Computed values

Q: What does rev-vdW-DF2//r2SCAN+rVV10 give for the reaction Bi (adatom) + As (top layer) → Bi (top layer) + As (adatom) (an adatom's exchange into the top layer) on clean (110) surface of GaAs (cell cross-section 1.35 nm² parallel to the surface) (remark: not checked against measurements)?
A: The energy of reaction is 0.77 eV.

Q: What does optB88-vdW//r2SCAN+rVV10 give for the reaction O-[C3H9Si]* + MoOF4 → O-MoOF3* + [C3H9Si]F at a full inhibitor layer of (dimethylamino)trimethylsilane (bound by SiMe3(NMe2) + H* → SiC3H9* + C2H7N; 2.8 per nm²) on OH-terminated amorphous SiO2 (4.1 OH nm⁻²) (cell footprint 1.45 nm²) (remark: not checked against measurements; one patch of a glass that a learned potential made; the slab has a lower form)?
A: The ΔEr for forming the adsorbed products from the non-interacting reactants is -0.86 eV.

Q: What does rev-vdW-DF2 give for RuCl* + H* -> Ru* + HCl* on ruthenium(0001) (remark: this method puts whole depositions too far uphill)?
A: The surface reaction energy ΔE, each adsorbate in its own cell is 1.87 eV.

Q: What does RPBE//rev-vdW-DF2 give for the reaction TiCp(NH)* → Ti(NH)* + (Cp)* on N/Ti-terminated TiN(100) (remark: this method puts whole depositions too far uphill)?
A: The surface reaction energy ΔE, each adsorbate in its own cell is 2.28 eV.